First-principles data

- MgCdY6In4 in P4/mmm: r2SCAN mean atomic volume 26 Å³/atom
- V2Pd3 in I4/mmm: OFR2 density of states N(E) averaged over approximately E_F ± 0.2 eV 1.010 states/eV per atom
- NiRhAl₂ in Fm-3m: SCAN density of states N(E) averaged over approximately E_F ± 0.2 eV 0.576 states/eV per atom, average Fermi velocity 5.063 10⁵ m/s
- lead scandium tantalate in P4/mmm: r2SCAN ρ 9.065 g cm⁻³, average nearest-neighbor distance 2.145 Å, unit-cell parameter a 4.056 Å, length of lattice vector c 8.197 Å, average distance from the Pb site to its 12 nearest neighbors 2.888 Å